Calculated properties

r2SCAN gives Au1 Ir2 Sc3 (P4/mmm) a permittivity at 633 nm (ε1) of -6.4 and a permittivity at 633 nm (ε2) of 11.
r2SCAN predicts that CaMgGa (Pmmn) has a permittivity at 633 nm (ε1) of -12 and a permittivity at 633 nm (ε2) of 29.
r2SCAN predicts that Ba1 Ni9 P5 (P6_3/mmc) has a permittivity at 633 nm (ε1) of 1.4 and a permittivity at 633 nm (ε2) of 20.
r2SCAN predicts that Ca1 Rh3 Si1 Sn1 (P-6m2) has a permittivity at 633 nm (ε1) of -6.2 and a permittivity at 633 nm (ε2) of 18.